Computed values

Mo(110), with half a layer of O in threefold hollows (2×1), surface Mo atom (bonded to O and 10 Mo, and to S of the adsorbate; 1.1 Å below the adsorbate-free surface's top heavy atom) beside intact adsorbed HexSH, coverage 0.89 per nm²; PBEsol ΔSCF on r²SCAN+rVV10 geometries (remark: its lab check passed, but had no case like this; at best metastable, as a reacted form is lower); BE(Mo 3d5/2) relative to the Fermi edge with single-line experimental calibration: 228.07 eV; Mo 3d5/2 core-level shift with respect to the substrate line: 0.17 eV